DFT results

PBEsol predicts that Pb2Ge2STe3 (space group R3m) (remark: doubtful) has a hole mass (harmonic mean over directions) of 0.103 m_e.
LDA gives Sr2SnPbBr8 (space group C2/m) a hole mass (harmonic mean over directions) of 0.751 m_e, a shear modulus (Hill average) of 10.31 GPa, a Young's modulus (Hill average) of 27.68 GPa, a highest zone-centre vibration of the computed cell of 175.2 cm⁻¹, an energy of mixing from SrSnBr4 and SrPbBr4 in the P2/m structure of 0.055 meV/atom and a Poisson's ratio (Hill average) of 0.342.